## TiZrO4 in Cmmm, on the lattice of HfZrO4
PW91 results
harmonic mean of the directional hole effective masses: 2.133 m_e

## LaCuSTe in #14, ε_biax = +0.75% in the (010) plane
PBE+D3 results
harmonic mean of the directional hole effective masses: 0.328 m_e
strain energy E_s: 0.955 meV/atom
average in-plane normal stress (+ tensile, − compressive): 0.868 GPa